[HSE06] GeHf₂ in I4/mcm, point defect Nb_{Hf}, 1 out of 16: substitutional energy = 0.32 eV
[HSE06] CaScZnGa, (110) film, about 7 Å thick, with Ba for the outermost Ca: calculated bandgap energy = 0.00 eV
[MACE-MPA-0 (machine-learned potential)] CrHfP in P-62m: ΔHf = -0.89 eV atom⁻¹
[LDA] Ge2OF4 in Cc, neutral F vacancy (site 4 of 4), 28-atom cell, from the pure elements (remark: doubtful: it includes the strain energy of another functional's geometry): defect formation energy = 4.28 eV
[vdW-DF-cx] hexagonal-diamond germanium in P6₃/mmc, point defect Ni_{Ge}, 1 out of 48: largest on-site spin moment = 0.000 Bohr magnetons
[r2SCAN+D3(BJ)] AlAu₂GaGe₂Se₈ in C2: calculated bandgap energy = 1.18 eV
[rev-vdW-DF2] Mo₄Si₁₀V in I4/mmm, point defect Sb_{Si} (site 5 of 5), x_Sb = 10%: density of states N(E) averaged over approximately EF ± 0.4 eV = 0.203 states/eV per atom
[PET-OMat-S (machine-learned potential)] AsCa₂PPd₂ in Cm: enthalpy of mixing ΔH_mix from the P-6m2 end members CaPdAs and CaPdP = 0.650 meV per atom
[PBEsol] Al4P3As in P3m1, (11-20) surface, 3.9 Å film: calculated bandgap energy = 2.10 eV
[r2SCAN+SOC] Co3Pt5 in P4/mmm, (110) surface, 3.8 Å film (remark: doubtful: it includes the strain energy of another functional's geometry): surface energy σ = 2.19 J m-2
[r²SCAN] AgCuGa₄ in P4/mmm: unit-cell parameter a = 4.077 Å, unit-cell parameter c = 6.299 Å, ρ = 7.141 g/cm^3, average nearest-neighbor distance = 2.515 Å, min. internuclear distance = 2.482 Å
[HSE12s+SOC] CaPdPtGe2 in I-4m2: density of states N(E) averaged over approximately EF ± 0.2 eV = 0.413 states/eV per atom
[HSE06] Fr4OCl2 in I4/mmm, (100) surface, 14.5 Å film: surface energy σ = 0.08 J m-2
[LDA] Rb₂Se₄Sn₂Sr in C2/m (remark: doubtful: it includes the strain energy of another functional's geometry): ΔHf = -1.06 eV atom⁻¹
[PBEsol] CuO₇P₂Pd in C2, neutral point defect Krᵢ, 33-atom cell, μi = μi(pure element) (remark: not the ground state; doubtful): defect formation energy = 1.68 eV
[PBEsol] CaPb2Te3, (010) film, about 10 Å thick, with Zn for the outermost Ca: EA = 4.55 eV